DFT results

| Compound | Space group | System | measured | Functional | Result |
|---|---|---|---|---|---|
| MnP-type NiSi(001) surface | Pnma, #62 | 13.8 Å slab | NiSi (Pnma): work function = 4.84 eV (approximate value) | r2SCAN+rVV10 | work function φ 4.57 eV |
| Co8P8Te5Se3 | P1, #1 | - | - | r2SCAN | m_e* 1.30 m₀ |
| Ba2UCoO6 | Fm-3m, #225 | Ag incorporated on the Co sublattice, substituted fraction x = 1/4 | - | optB86b-vdW+U+SOC | total spin magnetic moment of the cell 5.514 μB; maximum atom-resolved spin moment 1.605 μB; largest magnitude of the atomic orbital moment μ_L 0.283 μB |
| Sr2Mg2SiGe | P4mm, #99 | Pb incorporated on the Mg sublattice, substituted fraction x = 1/8 | - | vdW-DF-cx | electronic density of states near the Fermi level (within about 0.4 eV) 0.281 states/eV per atom |